DFT results

According to DFT-r2SCAN, hafnia (HfO₂) (space group Pca2₁) (polar orthorhombic, axes b < c < a, uniaxial tension along [001], other stresses relaxed) has a bond distance r_Hf–O (bond with the largest elongation, ε_tensile = 9.1%) of 2.370 Å, a bond distance r_Hf–O (bond with the largest elongation, ε_tensile = 9.4%) of 2.392 Å, a bond distance r_Hf–O (bond with the largest elongation, ε_tensile = 9.7%) of 2.424 Å and a bond distance r_Hf–O (bond with the largest elongation, ε_tensile = 10%) of 2.463 Å.